Crystal & Case & Method & Remark & Solute binding energy relative to a substitutional site in bulk Al, negative if bound [eV] \\
\hline
Ga at the Σ3 (112)[1-10] symmetric tilt grain boundary in fcc Al & substituting for Al 2.1 Å from the boundary plane, one solute atom per 0.78 nm² & r²SCAN & this method missed its lab check & -0.16 \\